* VTi4Ge3 [P-31m], element: V, hole: whole: r²SCAN, with a whole hole (remark: may be 1 to 2 eV off in a magnet with no gap) position of the first maximum in the first derivative of the full-core-hole V K-edge XAS spectrum 5468.0 eV, full-core-hole first-peak position in V 1s XAS 5477.3 eV, V K-edge XAS energy at maximum intensity, E_max (FCH) 5477.3 eV